Calculated properties

Mg1 Sb2 (I4122, tetragonal), (1 1 0) facet | r²SCAN+rVV10 | VBM depth below vacuum 4.56 eV
Bi1 Cs1 Sn1 (Pnma, orthorhombic), (0 0 1) facet | r²SCAN | VBM depth below vacuum 3.54 eV